First-principles data

[DFT (PBEsol)] Ca₅MgS₆ (C2/m): min. optical phonon freq. at Γ (imag. as negative) = 146.9 cm-1
[r2SCAN meta-GGA] CdGeK₂O₄ (I4̄), (100)-oriented surface, 5.9 Å film: ionization energy = 4.51 eV
[PET-OMat-S (machine-learned potential)] Ba₂PbSe₄Sr (P2/m), neutral strontium antisite on the barium site (Sr(Ba)) (site 1 of 2), 32-atom cell, from the pure elements: formation enthalpy = 0.00 eV
[BEEF-vdW] Sr3LaPt8 (Cm), neutral Sr vacancy (next to 3 La, 12 Pt and 1 Sr), 36-atom cell: average DOS within approximately ±0.4 eV of the Fermi level = 0.576 states/eV per atom